Computed values

initially bare Si(100), with buckled dimers (p(2×2)), after adding 13.5 F per nm², one impact of a neutral 50 eV Ar atom, incident at 30° from the normal, on a line that passes 1.53 Å from F 1.0 Å above the top and 1.74 Å from F 0.9 Å above the top, slab at 0 K, at the moment of the greatest force on the projectile / r²SCAN molecular dynamics (remark: one trajectory, not a mean) / force acting on the projectile 41.7 eV/Å / separation between the projectile and its nearest Si neighbour 1.51 Å / depth of the impinging particle referenced to the topmost atom of the host (positive downwards) -0.20 Å / projectile's kinetic energy 11.30 eV
bare Mo(110) surface, one impact of a neutral 50 eV Ar atom, incident at 55° from the normal, on a line that passes 1.26 Å from Mo at the top and 1.00 Å from Mo at the top, slab at 0 K, at the moment of the greatest force on the projectile / r²SCAN molecular dynamics (remark: one trajectory, not a mean) / force acting on the projectile 62.9 eV/Å / separation between the projectile and its nearest Mo neighbour 1.53 Å / depth of the impinging particle referenced to the topmost atom of the host (positive downwards) -1.16 Å / projectile's kinetic energy 22.02 eV
clean α-quartz SiO2(0001) closed with siloxane bridges, one impact of a neutral 25 eV Kr atom, incident along the normal, aimed at a point 0.1 Å from the highest Si atom, on a line that passes 1.57 Å from O at the top and 1.51 Å from O 0.1 Å below the top, slab at 0 K, at the moment of the greatest force on the projectile / r²SCAN molecular dynamics (remark: one trajectory, not a mean) / force acting on the projectile 33.4 eV/Å / separation between the projectile and its nearest Si neighbour 1.74 Å / depth of the impinging particle referenced to the topmost atom of the host (positive downwards) -0.95 Å / projectile's kinetic energy 6.65 eV
bare amorphous InGaZnO4, one impact of a neutral 35 eV Ar atom, incident along the normal, aimed at a point 0.1 Å from the middle of the widest gap between the top atoms, on a line that passes 1.13 Å from O 1.8 Å below the top and 1.83 Å from Zn 2.4 Å below the top, slab at 0 K, at the moment of the greatest force on the projectile / r²SCAN molecular dynamics (remark: one trajectory, not a mean; a learned potential made the glass) / force acting on the projectile 27.9 eV/Å / separation between the projectile and its nearest In neighbour 1.79 Å / depth of the impinging particle referenced to the topmost atom of the host (positive downwards) 3.50 Å / projectile's kinetic energy 1.21 eV
NH2- and NH-containing a-Si3N4 in a rearranged atomic configuration, one impact of a neutral 5 eV O atom, incident along the normal, on a line that passes 1.12 Å from N 4.2 Å below the top and 0.41 Å from Si 5.2 Å below the top, slab at 0 K, at the moment of the greatest force on the projectile / r²SCAN molecular dynamics (remark: one trajectory, not a mean; a learned potential made the glass) / force acting on the projectile 14.4 eV/Å / separation between the projectile and its nearest N neighbour 1.40 Å / depth of the impinging particle referenced to the topmost atom of the host (positive downwards) 3.92 Å
bare TiN(100) surface, one impact of a neutral 50 eV Ar atom, incident at 75° from the normal, on a line that passes 1.63 Å from N at the top and 1.45 Å from Ti 0.2 Å below the top, slab at 0 K, at the moment of the greatest force on the projectile / r²SCAN molecular dynamics (remark: one trajectory, not a mean) / force acting on the projectile 10.0 eV/Å / separation between the projectile and its nearest N neighbour 1.98 Å / depth of the impinging particle referenced to the topmost atom of the host (positive downwards) -1.86 Å / projectile's kinetic energy 45.38 eV
1L-WSe2, one impact of a neutral 25 eV Ar atom, incident along the normal, aimed at a point 0.1 Å from the highest W atom, on a line that passes 1.84 Å from Se at the top and 1.87 Å from Se at the top, slab at 0 K, at the moment of the greatest force on the projectile / r²SCAN molecular dynamics (remark: one trajectory, not a mean) / force acting on the projectile 20.8 eV/Å / separation between the projectile and its nearest W neighbour 1.91 Å / depth of the impinging particle referenced to the topmost atom of the host (positive downwards) -0.18 Å / projectile's kinetic energy 0.04 eV